Computed values

Within PBEsol ΔSCF on r2SCAN geometries, S-site O adjacent to Mo-site Ta (O(S)–Ta(Mo)) in molybdenite (MoS2) (P63/mmc) (2H polytype, at the measured lattice, charge -1, atom: Ta with 1 O at 2.06 Å and 5 S at 2.44 to 2.45 Å, part of the defect) (remark: such values missed their lab check, which had only other elements; the frozen core may make Ta's shifts 10 to 20% too large) is found to have a core-level Ta 4f binding-energy shift (relative to Ta on Mo's site at charge -1) of 0.22 eV. Sr on Hf's site next to Ta on Hf's site in HfZrO4 (Pc) (polar orthorhombic phase, Hf and Zr in alternate (001) planes, charge -1, atom: Ta with 7 O at 1.86 to 2.25 Å, part of the defect) was studied in PBEsol ΔSCF on r2SCAN geometries (remark: such values missed their lab check, which had only other elements; the frozen core may make Ta's shifts 10 to 20% too large), where its core-level Ta 4f binding-energy shift (relative to Ta on Hf's site at charge +1) equals -0.42 eV. Within HSE06 ΔSCF on r2SCAN geometries, Sn on Hf's site next to Ta on Hf's site in monoclinic HfO2 (P21/c) (charge +1, atom: Ta with 7 O at 1.94 to 2.23 Å, part of the defect) (remark: such values missed their lab check, which had only other elements; the frozen core may make Ta's shifts 10 to 20% too large) is found to have a core-level Ta 4f binding-energy shift (relative to Ta on Hf's site at charge +1) of -0.11 eV.